Task: estimate the result of a mean-field microkinetic model on optB88-vdW//rev-vdW-DF2 (worse than guessing on published processes) for thermal ALD of Ir on Ir(211) from Ir(C2H4)2Cp, then H2O (doses: 10 Pa for 2 s then 100 Pa for 10 s, with 5 s purges) (remark: this model missed its lab check; every site acts as a step edge in the model; the precursor already loosens a ligand as it lands; the model has no sink for the precursor's carbon, so any that stays limits growth; self-limited growth).
Answer: net Ir deposition per ALD cycle at 300 °C 12 atoms/nm² and net Ir deposition per ALD cycle at 400 °C 6.1 atoms/nm²